First-principles data

DFT-r2SCAN predicts that Al_In-F complex near the a-HfO2/a-In2O3 interface (6.7 Å into the amorphous In2O3 from interface 1) (remark: one site in one model; a metastable level in HSE06; the glass itself may hold the carrier; includes a wider rearrangement of the stack; involves a charge at which the stack's own anions bond to each other; the same calculation in HSE06 missed its lab check) has a trap energy E_T − E_V for the +1/0 transition, with respect to the a-In2O3 valence band of 1.12 eV.